DFT results

PBE predicts that NaSi (space group C2/c) (+2.4% biaxial strain in the (001) plane) has an electron band mass of 0.29 m_0.
r2SCAN predicts that Cs3CdBr5 (space group I4/mcm) (on the lattice of Cs3ZnBr5) has an electron band mass of 0.49 m_0.
WC gives Cs4HFBr2 (space group Cmmm) an electron band mass of 0.70 m_0.
PBEsol predicts that TiSiC2 (space group P6_3mc) (+1.12% shear strain between [1-100] and [0001]) has an electron band mass of 0.36 m_0.
PBEsol gives CaCdHg6S8 (space group P-42m) (at 2 GPa) an electron band mass of 0.06 m_0.
GLLB-SC predicts that H2O (space group P4_2nm) (+3.6% uniaxial strain along [001], other dimensions held) has an electron band mass of 0.51 m_0.
SCAN gives MgZn3O4 (space group Pmm2) (+1.5% biaxial strain in the (001) plane, other dimensions held) an electron band mass of 0.23 m_0.
GFN1-xTB (tight binding) gives α-Si3N4 (-2.25% biaxial strain in the (0001) plane, other dimensions held) an electron band mass of 0.96 m_0. In the lab, Si3N4 (amorphous) shows an electron mass of 0.5 m_e (film, approximate value).